With r2SCAN on HSE06 geometries, we obtain for ruthenium substituting for indium (RuIn) in bixbyite indium oxide (charge +2, spin 3/2, on the In site with 6 O at a mean 2.18 Å, about S6 symmetry, nucleus: Ru with 6 O at 1.96 to 1.97 Å, part of the defect and with the most spin) (remark: transition-metal guests' couplings missed their lab check; the orbital term is left out, and may be large) an isotropic ¹⁰¹Ru hyperfine coupling a of 61.3 MHz and an axial ¹⁰¹Ru hyperfine coupling b (A∥ = a + 2b) of -1.07 MHz.